DFT results

Mn₂YbSi₂ (I4/mmm) | DFT (r2SCAN) | resistivity–mean free path product along the worst axis 30.0 ×10⁻¹⁶ Ω m²
Ni₂Fe₃SnP₆O₂₄ (R3) | r²SCAN+U | resistivity–mean free path product along the worst axis 152 ×10⁻¹⁶ Ω m² | spin polarization of the current -4 %
Fe₂La₃Si₄ (C2/m) | DFT (r2SCAN) | resistivity–mean free path product along the worst axis 82.3 ×10⁻¹⁶ Ω m²
URhTlS₃ (Cmcm) | DFT (r2SCAN) | resistivity–mean free path product along the worst axis 249 ×10⁻¹⁶ Ω m²
GaRh₂La₅ (I4/mcm) | DFT (r2SCAN) | resistivity–mean free path product along the worst axis 29.3 ×10⁻¹⁶ Ω m² | spin polarization of the current -4 %
Zn₂AuLaGe (Imm2) | DFT (r2SCAN) | resistivity–mean free path product along the worst axis 17.0 ×10⁻¹⁶ Ω m²
ZnCuTi (P-62m) | DFT (r2SCAN) | resistivity–mean free path product along the worst axis 39.9 ×10⁻¹⁶ Ω m² | spin polarization of the current -32 %
CeCo2Si2 (I4/mmm) | DFT (r2SCAN) | resistivity–mean free path product along the worst axis 15.1 ×10⁻¹⁶ Ω m² | spin polarization of the current 76 %
In₄Pt₄Y₃ (Immm) | DFT (r2SCAN) | resistivity–mean free path product along the worst axis 28.9 ×10⁻¹⁶ Ω m²
Pt₄IrFe₅ (Pmmm) | DFT (r2SCAN) | resistivity–mean free path product along the worst axis 36.6 ×10⁻¹⁶ Ω m²
Ti₄AlS₈ (R-3m) | DFT (r2SCAN) | resistivity–mean free path product along the worst axis 89.6 ×10⁻¹⁶ Ω m²
Ga₂Ba₃Ge₂ (C2/m) | DFT (r2SCAN) | resistivity–mean free path product along the worst axis 69.2 ×10⁻¹⁶ Ω m²